First-principles data

Formula	Space group	Method	Density of states within about 0.2 eV of the Fermi level [states/eV per atom]
TiVSi4	Amm2	GGA-PBEsol	0.506